[PBEsol] Nb₂Ta₂Si₃Ge (space group #6), -1.5% biaxial strain in the (001) plane: lattice constant a = 4.845 Å, lattice constant b = 3.180 Å, lattice constant c = 8.131 Å, density = 9.340 g/cm³, mean distance to the nearest neighbour = 2.656 Å, shortest distance from Ta to its first shell of neighbours = 2.647 Å
[PBE] Nb₂WC₃ (space group #164): lattice constant a = 3.145 Å, lattice constant c = 7.695 Å, density = 10.22 g/cm³, mean distance to the nearest neighbour = 2.212 Å, shortest distance from Nb to its first shell of neighbours = 2.230 Å, longest distance from Nb to its first shell of neighbours = 2.245 Å
[PBEsol] In₄PAs₃ (space group #25), +2.4% biaxial strain in the (001) plane: lattice constant a = 4.373 Å, lattice constant b = 8.759 Å, lattice constant c = 5.857 Å, density = 5.292 g/cm³, mean distance to the nearest neighbour = 2.613 Å, shortest distance from As to its first shell of neighbours = 2.647 Å
[PBEsol] Ga₃InO₆ (space group #8), -0.8% biaxial strain in the (100) plane: lattice constant a = 11.44 Å, lattice constant b = 3.150 Å, lattice constant c = 6.696 Å, density = 6.071 g/cm³, mean distance to the nearest neighbour = 1.884 Å, shortest distance from Ga to its first shell of neighbours = 1.789 Å
[PBEsol] ZnGaAlO4 (space group Imma), +1% biaxial strain in the (001) plane: lattice constant a = 5.833 Å, lattice constant b = 5.907 Å, lattice constant c = 8.151 Å, density = 5.348 g/cm³, mean distance to the nearest neighbour = 1.940 Å, shortest distance from Ga to its first shell of neighbours = 1.992 Å
[PBE+D3(BJ)] MoW₂TiS₈ (space group #156), +3% uniaxial strain along [11-20]: lattice constant a = 3.188 Å, lattice constant c = 23.90 Å, density = 5.954 g/cm³, mean distance to the nearest neighbour = 2.400 Å, shortest distance from W to its first shell of neighbours = 2.403 Å, longest distance from W to its first shell of neighbours = 2.429 Å
[PBE] tetragonal InTe (space group I4/mcm), at 8 GPa (remark: doubtful: the k-mesh, or the interpolation on it, may be too coarse): lattice constant a = 7.744 Å, lattice constant c = 7.053 Å, density = 7.613 g/cm³, mean distance to the nearest neighbour = 2.956 Å, shortest distance from Te to its first shell of neighbours = 2.842 Å, longest distance from Te to its first shell of neighbours = 2.842 Å; vs measured: InTe (TlSe type, tetragonal, I4/mcm) at ambient pressure: a = 8.437, c = 7.139 Å; InTe (tetragonal, I4/mcm) at ambient pressure: density 6.29 g/cm³
[LDA] MnFe2Ni (space group P4/mmm), +1% uniaxial strain along [001] (remark: doubtful): lattice constant a = 2.400 Å, lattice constant c = 6.964 Å, density = 9.329 g/cm³, mean distance to the nearest neighbour = 2.400 Å, shortest distance from Mn to its first shell of neighbours = 2.400 Å, longest distance from Mn to its first shell of neighbours = 2.405 Å